First-principles data

Crystal	Symmetry	Method	Calculated electronic band gap [eV]
AuIn5Se4S4	Cmm2	DD-r2SCANH with spin-orbit coupling	1.34
Pt₃Bi₂S₂	I2₁3	HSEsol	0.00
Mg₂CdTe₃	Cc	HSE06 hybrid DFT	2.64
LiMn₃Cl₈	C2/m	HSE06 hybrid DFT	0.36